DD-RSH-CAM gives a Sn dopant on a Mg site in Mg₃CdTe₄ (No. 215) (chemically ordered alloy) a nearest-neighbour Sn–Cd distance, charge state -2 of 2.83 angstrom and a Sn off-site displacement, q = -2 of 0.70 angstrom.